Simulation summary

NbGeAs(100) slab [P4/nmm, No. 129], 10.7 Å film | HSE06 | work function φ: 4.43 eV
CaSc4Ga5(101) slab [P4/mmm, No. 123], 9.9 Å film | LDA | work function φ: 3.16 eV